First-principles data

r2SCAN meta-GGA gives BaZrO$_3$ in #167 an electron density of states mass of 1.5 m_e, an effective density of conduction states at 300 K of 4.8e+19 per cm³, a distance to the next conduction band of 0.00 eV, a hole mass of 2.1 m_e, a hole density of states mass of 7.3 m_e and an effective density of valence states at 300 K of 4.9e+20 per cm³.

r2SCAN meta-GGA predicts that ZrRhGe2 in Pbam has an interband ε2 (3 eV) of 15 and an interband ε2 (5 eV) of 13.

r2SCAN meta-GGA gives LaMg$_2$Pd$_2$ in #139 a states at the Fermi level of 0.45 per eV per atom.

HSE06 hybrid DFT gives Ba$_3$YAl$_2$O$_8$ in #13 a sizes of the largest moments within atomic spheres (O) of 0.42 μB.

r2SCAN+rVV10 gives C22H8F8I4 in P-1 a distance to the next valence band of 0.28 eV.

r2SCAN+rVV10 predicts that AgNb$_4$S$_8$ in #160 has a formation energy of -1.14 eV per atom.

r2SCAN meta-GGA predicts that Zr$_3$Rh$_2$Pd in #123 has a plasma frequency of 5.42 eV, a rms Fermi velocity of 4.69 ×10⁵ m/s, a resistivity times mean free path of 8.33 ×10⁻¹⁶ Ω m², a lowest plasma frequency of 4.16 eV, a highest plasma frequency of 5.95 eV and a resistivity times mean free path along best axis of 7.08 ×10⁻¹⁶ Ω m².

r2SCAN meta-GGA predicts that GaSn in #63 has a plasma frequency of 9.02 eV, a rms Fermi velocity of 12.5 ×10⁵ m/s, a resistivity times mean free path of 8.23 ×10⁻¹⁶ Ω m², a lowest plasma frequency of 8.58 eV, a highest plasma frequency of 9.73 eV and a resistivity times mean free path along best axis of 6.83 ×10⁻¹⁶ Ω m².

r2SCAN+rVV10 gives K$_2$Na$_2$HgSb$_2$ in #166 an electron effective mass of 0.36 electron masses.

r2SCAN meta-GGA gives USiAsO in #59 a sizes of spin moments (with spin-orbit coupling, U) of 1.61 μB.

r2SCAN meta-GGA predicts that CrRuZn in #107 has a resistivity times mean free path along worst axis of 177 ×10⁻¹⁶ Ω m².

r2SCAN meta-GGA predicts that NaAgIrF$_6$ in #163 has an other spins edge below the valence band top of 0.18 eV and an other spins edge above the conduction band bottom of 2.33 eV.

r2SCAN meta-GGA gives IrAg2Zn5 in I4/mmm a shear modulus of 47.7 GPa, a Young's modulus of 128 GPa, a Poisson ratio of 0.34, a density of 10.5 g/cm³, a hydrostatic bulk modulus of 130 GPa and a universal anisotropy index of 1.4.

r2SCAN meta-GGA predicts that Pt$_2$PdSi in #63 has a mean Bader basin volume (Pt) of 17.7 Å³, a mean Bader basin volume (Pd) of 15.6 Å³ and a mean Bader basin volume (Si) of 8.1 Å³.

r2SCAN+rVV10 gives C$_{20}$H$_{34}$N$_4$O$_{18}$U$_2$ in #2 a hole mass (at 16° from the normal to the ac plane) of 36 m_e.

r2SCAN meta-GGA gives Ca3Pd2Sb2 in Pbcm a formation energy of -1.04 eV per atom.